| Crystal | Symmetry | Case | Functional | Remark | Result | experiment |
|---|---|---|---|---|---|---|
| CdPbS₂ | P-4m2, tetragonal | with the lattice vectors of CdHgS₂ | MS2 | - | reciprocal of the direction-averaged inverse hole effective mass 0.657 m0 | - |
| cubic boron monoarsenide | - | (001) biaxial strain, ε = -2.4% | GFN1-xTB (tight binding) | - | reciprocal of the direction-averaged inverse hole effective mass 0.200 m0; energy relative to the unstrained structure 16.07 meV/atom; average in-plane stress (tensile positive) -8.546 GPa | - |
| ordered K₀.₂₅Na₀.₇₅I | Pm-3m, cubic | - | DFT-PBE | - | reciprocal of the direction-averaged inverse hole effective mass 0.887 m0; Voigt–Reuss–Hill shear modulus 7.38 GPa; polycrystalline Young's modulus (Hill) 18.77 GPa; maximum phonon frequency at Γ (simulation cell) 143.4 cm⁻¹; energy relative to the composition-weighted average of NaI and KI in their Fm-3m forms 26.72 meV/atom; VRH Poisson's ratio 0.272 | - |
| ordered In₀.₅Sc₀.₅N | P3m1, trigonal | - | DFT-PBE | doubtful | reciprocal of the direction-averaged inverse hole effective mass 0.582 m0 | - |
| zinc-blende aluminum monophosphide | - | - | revPBE+D3 | - | reciprocal of the direction-averaged inverse hole effective mass 0.345 m0 | - |
| LiBePS₄ | I-4, tetragonal | - | r2SCAN+D4 | - | reciprocal of the direction-averaged inverse hole effective mass 1.164 m0 | - |
| wurtzite cadmium(II) selenide | P6₃mc, hexagonal | - | DFT (LDA) | - | reciprocal of the direction-averaged inverse hole effective mass 0.131 m0 | hole mass = 0.6 m_e |
| double perovskite Cs₂NaYBr₆ | - | - | DFT-r2SCAN | doubtful | reciprocal of the direction-averaged inverse hole effective mass 1.405 m0 | - |
| GaAl₂AsSb₂ | Cm, monoclinic | - | DFT-r2SCAN | - | reciprocal of the direction-averaged inverse hole effective mass 0.183 m0 | - |
| MgGeO₂ | R-3m, rhombohedral | with the lattice vectors of MgGeN₂ | DFT-PBEsol | - | reciprocal of the direction-averaged inverse hole effective mass 0.515 m0 | - |
| cubic barium dichloride | Fm-3m, cubic | pressurized to 6 GPa | DFT-PBEsol | - | reciprocal of the direction-averaged inverse hole effective mass 0.961 m0 | - |
| wurtzite aluminium nitride | P6₃mc, hexagonal | (10-10) biaxial strain, ε = +0.5% | GLLB-SC | - | reciprocal of the direction-averaged inverse hole effective mass 0.742 m0 | - |